Simulation summary

1. GaCl adsorbed on hydroxylated α-cristobalite SiO<sub>2</sub>(101) with 4.9 single Si–OH groups per nm², intact molecule, surface coverage 0.61 nm^-2: rev-vdW-DF2//r2SCAN+rVV10 (remark: the same calculation in r2SCAN+rVV10 missed its lab check) adsorbate binding energy E<sub>b</sub> (more negative = stronger binding) -0.61 eV